{"formula": "NaCaPuF6", "sg": "P3", "xc": "r2SCAN meta-GGA", "remark": "the magnetic order is undecided", "magnetic moment per atom [μB per atom]": 0.00}